DFT results

Formula, Space group, System, measured, Theory, Remark, Result
PdRuO4, "P2/m, No. 10", -, -, r2SCAN meta-GGA, -, G 99 GPa; elastic modulus 259 GPa
Zr6TaIn3C6Bi2, "P-3m1, No. 164", -, -, r2SCAN+rVV10, -, ρ 8.16 g/cc; ΔE vs. competing phases 34 meV atom⁻¹; E_coh per atom 6.48 eV/atom; D(EF) 0.29 per eV per atom
CuAuTe3, "P3m1, No. 156", -, -, r2SCAN+rVV10, -, average volume per atom 25.9 Å³ per atom
majindeite (Mg2Mo3O8), -, -, -, HSE06 hybrid DFT, -, calculated smallest direct gap 2.98 eV; calculated SOC-corrected band gap 2.98 eV
SiO2 (silicon(IV) oxide), "P6/mmm, No. 191", (0001)-oriented surface, "SiO2 (amorphous): mean surface energy = 0.26 J/m² (296 K, total surface energy, anhydrous, heat of solution)", r2SCAN meta-GGA, -, surface formation energy 0.01 J/m2
NiPtSi, "Pnma, No. 62", -, -, r2SCAN meta-GGA, -, heat of formation -0.62 eV/atom
Li12Cu10Te11, P1, -, -, DD-r2SCANH with spin-orbit coupling, -, Eg^dir − Eg (DD-r2SCANH) 0.23 eV
CdZnS2, "R32, No. 155", -, -, r2SCAN+rVV10, -, heat of formation -0.71 eV/atom
lithiotantite (LiTa3O8), -, -, -, r2SCAN meta-GGA, -, self-trapped hole level depth 2.17 eV; self-trapped hole (STH) binding energy 0.77 eV
BaPbS2, I41/amd, -, -, r2SCAN+rVV10, -, average volume per atom 29.4 Å³ per atom
ZnWN2, "P63mc, No. 186", (10-13)-oriented surface, -, r2SCAN meta-GGA, may be polar, surface formation energy 2.21 J/m2
Hf2Al2PbC3, "R-3m, No. 166", -, -, r2SCAN meta-GGA, -, average volume per atom 14.9 Å³ per atom